chalcopyrite AlAgS2; DFT (r2SCAN); calculated E_P at the smallest direct gap: 1.85 eV
CaV2(AsO4)2F2 in C2, temperature: 300; Boltzmann equation in PET-OMat, on a structure that the potential relaxed and DFT didn't (remark: without scattering by spins); phononic thermal conductivity κ_ph parallel to the crystallographic b axis at 300 K from the BTE with a machine learning potential (MLP): 2.59 W m-1 K-1; MLIP-based BTE lattice thermal conductivity along c at 300 K: 1.84 W m-1 K-1
Ga3O3N in R-3m, no. 166; r2SCAN+rVV10; ΔH_f: -1.7 eV/atom
Ir2La4Se in R-3m, no. 166; optB86b-vdW; magnetic moment per atom: 0.0 μB per atom
ordered ZnSe0.2S0.8 in I-4m2, no. 119; Boltzmann equation in r2SCAN; max/min LTC anisotropy at 300 K (DFT-r2SCAN + BTE): 1.33; r2SCAN BTE phonon thermal conductivity κ_ph in the direction of poorest heat conduction at 300 K: 14.83 W m-1 K-1; mean relative phonon linewidth at 300 K (r2SCAN): 1.7 %; direction-averaged lattice contribution to the thermal conductivity at 300 K from Boltzmann transport theory at the r2SCAN level: 18.07 W m-1 K-1
GaMoGe in Fdd2, no. 43; DFT (r2SCAN); volume: 15 Å³/atom
CuZn2GaTe4 in I-42m; Boltzmann equation in r2SCAN+rVV10; max/min LTC anisotropy at 300 K (DFT-r2SCAN + BTE): 1.01; r2SCAN BTE phonon thermal conductivity κ_ph in the direction of poorest heat conduction at 300 K: 12.98 W m-1 K-1; mean fractional phonon linewidth ⟨Γ/ω⟩ at T = 300 K from vdW-corrected r²SCAN: 1.0 %; direction-averaged lattice contribution to the thermal conductivity at 300 K from Boltzmann transport theory at the r2SCAN level: 13.06 W m-1 K-1
(C5H6N5)2Cl2·H2O in P2/c, no. 13; the Bethe-Salpeter equation (on r2SCAN's bands, from G0W0's gap); calculated lowest dipole-allowed excitonic transition energy (using the G_0W_0 gap): 4.48 eV
MoTaN in P4/nmm, no. 129; Eliashberg theory (on r2SCAN's linear response, with PBEsol's spin-orbit correction); clean-limit coherence length (r2SCAN, with any SOC correction): 1965 nm; r2SCAN λ⟨ω²⟩ with spin-orbit correction where applied: 378 meV²; Allen–Dynes logarithmic average frequency: 21.8 meV
MgSbF5 in P21/c, no. 14; an optimally tuned hybrid with spin-orbit coupling; calculated band-gap energy: 7.8 eV
V3InN in Pm-3m; DFT (r2SCAN); magnetic moment per atom: 0.0 μB per atom
ordered Cd0.75Zn0.25S in I-42m, no. 121; a fit to the RPA's screening (on r2SCAN's bands); screening wave vector: 1.24 Å⁻¹
ZrY2N3 in P-3m1, no. 164; linear response in r2SCAN; λ: 0.42
V2TiO7 in Pa-3, no. 205; r2SCAN with the gap of HSE06, with independent particles; thin-film extinction coefficient (k) at λ = 248 nm: 1.35; film refractive index at 248 nm: 2.51
PtCd6O8 (311) surface in Fm-3m, no. 225; DFT (r2SCAN) (remark: may be polar); γ_surf: 1.2 J/m^2
Ti2BaO5 in Pnma, no. 62, gap: HSE06, wavelength: 589, thickness: 500; r2SCAN with independent particles and HSE06's gap, at long wavelengths; zero-frequency IPA refractive index n(0): 2.042; long-wavelength birefringence in the independent-particle approximation: 0.104
Heusler SnFeCo2 in Fm-3m, no. 225; Meep, on r2SCAN; WGP extinction ratio at 248 nm: 27.4 dB; transmission of the wire grid at 248 nm: 44 %
mullite-type Mn2YO5; DFT (r2SCAN); largest atomic magnetic moment: 3.15 Bohr magnetons; saturation magnetic polarisation J_s: 0.00 T; FM stabilisation energy against the most favourable competing order: -31 meV per magnetic atom; vs lab value: Mn2YO5 (phase not stated): ordered moment 2.78 μB (for Mn, 4.2 K, Mn4+ site, helical order, neutron diffraction)
Li3Pd4Sn11 in Amm2; DFT (r2SCAN); ħω_p (r²SCAN): 3.56 eV; 300 K resistivity of 8-nm-wide square nanowires calculated with the r²SCAN functional: 58.4 μΩ·cm; Ziman resistivity ρ_e-ph at T = 77 K (r²SCAN): 8.50 μΩ·cm; τ_Drude (300 K, r2SCAN): 9.3 fs; r2SCAN relative temperature coefficient of the electron-phonon resistivity, d(ln ρ)/dT, at 300 K: 0.347 % per K; ρ_max/ρ_min over crystal directions: 1.47
Sn4Mn6SmGe2 in P6/mmm, no. 191, j: 0.85, double counting: fixed, bands: r2scan, kelvin: 600; r2SCAN+DMFT at 600 K with J = 0.85 eV and a fixed double counting; relative change in ρ at one-tenth of the assumed scattering rate: 1 %; thermoelectric power factor S²σ of the paramagnetic phase at 600 K from DMFT: 0.0 μW/(cm K²); electronic contribution to the thermal conductivity of the paramagnetic phase at 600 K (DMFT): 6.9 W m-1 K-1
AgScSe2 in P-3m1; r2SCANh (remark: without LO-TO splitting); highest Γ-point phonon frequency: 274 cm^-1
AlCo4Mn3 (001) surface in I4/mmm, no. 139; DFT (r2SCAN); γ_surf: 2.2 J/m^2
Ba2W3O10 in C2/m, (10-1) surface; DFT (r2SCAN); E_vac − E_F: 3.7 eV
SnMg2O4 in P-3m1, no. 164; DFT (r2SCAN); shear modulus G: 47 GPa; modulus of elasticity: 123 GPa